Computed values

ordered RhIn0.5Ga0.5 (102) surface (space group P4/mmm) | r2SCAN+rVV10 | surface energy 1.63 J/m²
Ag2TiTe3 (13-1) surface (space group C2/m) | r2SCAN+rVV10 (remark: perhaps lowered by a distortion) | surface energy 0.28 J/m²
Mg12Zn3AlSe16 (12-32) surface (space group R3m) | r2SCAN meta-GGA (remark: perhaps lowered by a distortion) | surface energy 0.60 J/m²
KCuAu4 (041) surface (space group Cmmm) | r2SCAN meta-GGA | surface energy 0.78 J/m²
ZrAl2Ge (001) surface (space group Pmma) | r2SCAN meta-GGA | surface energy 1.09 J/m²
Hf4Ga3 (100) surface (space group I-43d) | r2SCAN meta-GGA (remark: perhaps lowered by a distortion) | surface energy 1.83 J/m²
PbSn3Nb4O12F4 (100) surface (space group P-1) | r2SCAN+rVV10 | surface energy 0.28 J/m²
NaLi3TiTeSe3 (101) surface (space group P2_12_12_1) | r2SCAN+rVV10 | surface energy 0.37 J/m²
Na8Ta2WSe12 (310) surface (space group Cc) | r2SCAN+rVV10 | surface energy 0.28 J/m²
HfTa2Co2CuInSn2 (space group P3m1), (0001) surface, no spin | r2SCAN meta-GGA (remark: may be polar) | surface energy 1.85 J/m²
TiV2Ru2 (space group I4/mmm), (001) surface | r2SCAN meta-GGA | surface energy 2.99 J/m²
GeOs4Te7 (12-32) surface (space group R3) | r2SCAN meta-GGA | surface energy 1.01 J/m²
CaGa2O4 (space group Pna21), (110) surface | r2SCAN meta-GGA (remark: may be polar) | surface energy 1.31 J/m²
ScZn3As3 (space group P63mc), (10-11) surface | r2SCAN meta-GGA (remark: may be polar) | surface energy 0.66 J/m²
MgZnSeS (space group P3m1), (10-10) surface | r2SCAN meta-GGA | surface energy 0.51 J/m²
RaIrGa4 (001) surface (space group Pmma) | r2SCAN meta-GGA | surface energy 0.62 J/m²
AgTe (space group P-421m), (001) surface | r2SCAN+D4 | surface energy 0.18 J/m²
FeCo2Zn (210) surface (space group Fm-3m) | r2SCAN meta-GGA | surface energy 2.23 J/m²
Ta6MoN7 (12-30) surface (space group P-6) | r2SCAN meta-GGA | surface energy 2.60 J/m²
CuSbTe (11-23) surface (space group P-3m1) | r2SCAN meta-GGA | surface energy 0.31 J/m²
MgIn2SnN4 (space group I-4), (102) surface | r2SCAN+rVV10 | surface energy 1.88 J/m²
Rh3In5GaTe (101) surface (space group Fmm2) | r2SCAN meta-GGA | surface energy 0.92 J/m²
ordered MgTe0.0625Se0.75S0.1875 (10-10) surface (space group P6_3/mmc) | r2SCAN meta-GGA | surface energy 0.65 J/m²
Sr2PtO3 (141) surface (space group Imm2) | r2SCAN+rVV10 (remark: may be polar) | surface energy 1.20 J/m²